First-principles data

At the HSE level, Mg substituting for Na in Cs3Na3As2 (R-3m) (1 in 12) shows a computed largest gap near E$_F$ of 0.546 eV and a computed energy gap between occupied and unoccupied states of 0.000 eV. According to r²SCAN, a (10$\bar{1}$1)-oriented surface of trigonal Cu$_4$Al (P$\bar{3}$m1) (d$_{slab}$ = 9.0 Å) has a mean nearest-neighbour distance of 2.471 Å, a slab thickness d between the centres of the outermost atoms of 8.236 Å and a smallest interatomic separation of 2.416 Å. At the GGA-PBEsol level, orthorhombic Ta$_3$W$_3$Mo$_2$ (Amm2) shows a mean density of states in a window of roughly ±0.4 eV centred on E$_F$ of 0.558 states/eV per atom. At the HISS level, a (010)-cut slab of Sr$_2$FeTaO$_6$ (t ≈ 11 Å, outermost O atoms replaced with S) (remark: doubtful: the result may owe much to the strain of another method's geometry) shows an E$_{vac}$ − E$_{CBM}$ of 6.16 eV. At the r²SCAN level, S substituting for Se (3-fold site) in a sheet of As2Se3 (1 in 27) shows a lattice parameter along the a axis of 3.768 Å, a thickness d from the bottommost to the topmost atom of 6.525 Å, a ⟨d$_{NN}$⟩ (dopant site, 3-fold coordination) of 2.491 Å and a relative change in area per atom of -0.325 %. At the GGA-PBEsol level, Ni substituting for Rh (Ni$_{\mathrm{Rh}}$) (13-fold site) in tetragonal MoRh$_3$Al$_2$ (P4/mmm) (sublattice concentration 1/12) shows a substitution energy of 0.76 eV. At the r²SCAN level, a (110)-oriented surface of tetragonal Y$_2$SbTe (P4/mmm) (d$_{slab}$ = 9.2 Å) (remark: doubtful) shows a mean density of states in a window of roughly ±0.2 eV centred on E$_F$ of 0.366 states/eV per atom. According to r²SCAN, trigonal SrSn$_2$Ge$_2$ (P$\bar{3}$m1) has a lattice parameter along the a axis of 4.818 Å, a lattice parameter c of 6.994 Å, a D$_{calc}$ of 5.554 g/cc, a mean nearest-neighbour distance of 2.850 Å and a smallest interatomic separation of 2.735 Å. According to AM05, Fe substituting for Ti (Fe$_{\mathrm{Ti}}$) in β-Ti$_3$Au (Pm$\bar{3}$n) (sublattice concentration 1/24) has a mean density of states in a window of roughly ±0.4 eV centred on E$_F$ of 1.082 states/eV per atom, a spin polarisation of the electronic states near the Fermi level of 0.39 %, a total spin magnetic moment of the cell of 0.647 μ_B and a largest local spin magnetic moment μ$_{spin}$ of 1.410 μ_B. At the PET-OMat-S (machine-learned potential) level, In substituting for Mn in MnFe2Al (I4/mmm) (1 in 8) shows a substitution energy of 1.54 eV. At the r²SCAN level, Ga substituting for Al (site 1 of 3) in MgLa2Zn3Al4 (C222) (1 in 12) shows a lattice parameter along the a axis of 6.130 Å, a lattice parameter b of 6.140 Å, a lattice parameter c of 11.04 Å, a ⟨d$_{NN}$⟩ (dopant site, 4-fold coordination) of 2.592 Å and a change in average atomic volume of -0.117 %. At the LDA level, a (110)-oriented surface of tetragonal ZrPt$_5$Zn$_4$ (P4/mmm) (d$_{slab}$ = 8.2 Å) shows a mean density of states in a window of roughly ±0.2 eV centred on E$_F$ of 0.519 states/eV per atom. According to GGA-PBEsol, Ti4PtZn (P4/mmm) has a bulk elastic modulus of 144 GPa. At the MS-B86bl level, a (110)-oriented surface of tetragonal Sc$_2$PdCu (P4/mmm) (d$_{slab}$ = 9.2 Å) shows an electron work function of 3.35 eV. At the HSE level, the (10-10) surface of MgCd2S3 (P-3m1) (13.1 Å film) shows a computed minimum direct band gap of 2.039 eV. At the rVV10 level, orthorhombic AuCu$_2$Zn (Pmm2) (remark: doubtful: it includes the strain energy of another functional's geometry) shows an E$_{form}$ of -0.05 eV/atom. According to r²SCAN, a (001)-oriented surface of cubic SnF$_3$ (Fm$\bar{3}$m) (d$_{slab}$ = 13.0 Å) has an E$_{vac}$ − E$_{CBM}$ of 4.64 eV. According to HSE, neutral antisite Mg on the Hf sublattice (Mg$_{\mathrm{Hf}}$) in monoclinic Mg$_3$Hf$_2$TiN$_6$ (C2/m) (36 atoms/cell) has a computed largest gap near E$_F$ of 1.949 eV and a computed energy gap between occupied and unoccupied states of 0.000 eV. According to GGA-PBEsol, Ti substituting for Zr (Ti$_{\mathrm{Zr}}$) in trigonal Zr$_2$C (P$\bar{3}$m1) (dopant: Ti, 5.56%) has a mean density of states in a window of roughly ±0.4 eV centred on E$_F$ of 0.834 states/eV per atom. According to r2SCAN+rVV10+SOC, neutral antisite Se on the Te sublattice (Se$_{\mathrm{Te}}$) (site 2 of 3) in monoclinic Ga$_8$Te$_3$Se$_5$ (Pm) (32-atom supercell, referenced to the pure elements) (remark: doubtful: it includes the strain energy of another functional's geometry) has a ΔE$_f$ of -0.68 eV. According to HSE, a (11$\bar{2}$0)-oriented surface of hexagonal PdCu$_2$Sn$_2$ (P$\bar{6}$m2) (d$_{slab}$ = 6.6 Å) has an electron work function of 4.61 eV. According to rVV10, a freestanding sheet of monoclinic W$_2$S$_3$Te (P2/m) (2 layers thick) (remark: doubtful) has an electron effective mass m* of 0.60 m₀. According to r²SCAN, a (10$\bar{1}$0)-oriented surface of trigonal Rh$_2$Pd$_7$ (P$\bar{3}$1m) (d$_{slab}$ = 12.3 Å) has a computed energy band gap of 0.00 eV. According to HSE, monoclinic Rh$_9$BiP$_5$ (P2) (distant dopant pair) (remark: doubtful: it includes the strain energy of another functional's geometry) has a binding energy E$_b$ of the defect pair (negative for attraction) of 0.341 eV.